Computed values

[SCAN+rVV10] orthorhombic TiIr₂B₄ [Immm] (remark: doubtful: it includes the strain energy of another functional's geometry): ΔH_f = -0.53 eV per atom
[SCAN] trigonal Cu₂ZnO₃ [P3̄m1]: DOS within ~0.2 eV of E_F = 0.705 states/eV per atom